* reaction Al(CH3)* → Al* + CH3* on Al-terminated γ-TiAl(110) precovered with 15.3 Al per nm², slab cell with a surface area of 1.37 nm²: harmonic transition-state theory on r2SCAN+rVV10//rev-vdW-DF2 (remark: the same calculation in rev-vdW-DF2 missed its lab check on clean surfaces' barriers; the slab's lower magnetic state isn't used) log10 of the forward rate constant in s⁻¹ at 200 °C 5.4, log10 of the forward rate constant in s⁻¹ at 300 °C 6.6, log10 of the forward rate constant in s⁻¹ at 400 °C 7.5, log10(k_rev/s⁻¹) at 300 °C, per site at unit coverages 6.3
* amorphous SiO₂ with 4.1 × 10¹⁴ F atoms/cm², etch step (*O)2SiF2 + NF3(g) → (*O)SiF3 + *ONF2 (NF3 breaking the Si-O back bond), Si site with initial bond lengths Si-F 1.56, 1.58 Å and Si-O 1.60, 1.61 Å, breaking the 1.61 Å bond, 1.45 nm² cell: transition-state theory on HSE06-D3(BJ)//r2SCAN+rVV10 (remark: r2SCAN+rVV10 missed its lab check on barriers; a lower path may exist; its electronic state is in doubt; one patch of a glass that a learned potential made; one site of one small amorphous model; the surface is metastable, as it has a lower form) log10 reaction rate (s⁻¹ per free site, from gas, 1 Torr, 25 °C) -38.0, log10 reaction rate (s⁻¹ per free site, from gas, 1 Torr, 250 °C) -20.6, log10 reaction rate (s⁻¹ per free site, from gas, 1 Torr, 600 °C) -11.1, log10 k (k in s⁻¹, reaction from the adsorbed state, 25 °C) -30.3, log10 k (k in s⁻¹, reaction from the adsorbed state, 250 °C) -11.9
* hydroxylated hexagonal La2O3(0001), with 10.0 OH per nm², band of the O-H stretch of OH bonded to two La (one mode per cell) at the reacting site after the step O-H* + MoO2Cl2 → O-MoO2Cl* + HCl, 1.2 nm² cell: rev-vdW-DF2 (remark: not checked against measurements; one of several forms of this termination; the product may have lower forms) absolute IR intensity A per cell (E-field perpendicular to the surface) 11 km/mol
* CH₃CHCH₂NCH₃* → CH₃CHCHNCH₃* + H* on θ-CuAl₂(101) (Al/Cu-terminated): optB88-vdW//rev-vdW-DF2 (remark: not checked against measurements; the surface itself rearranges) ΔEr (each adsorbed species calculated separately) 0.15 eV